Simulation summary

Zn substituting for Co in TlCoF6 (space group R-3) (1 in 4) was studied in r2SCAN, where its cell parameter a equals 5.122 Å, its c-axis length equals 14.35 Å, its doped-site bond distance d_avg, averaged over the 6 nearest neighbours equals 2.010 Å and its ΔV/V (per-atom volumes) equals 1.196 %.
Within r2SCAN, MgCd2Zn3Se6 (space group Cm) is found to have a cell parameter a of 15.44 Å, a b-axis lattice constant of 4.130 Å, a c-axis length of 9.859 Å and a conventional unit cell angle β of 105.4 degrees.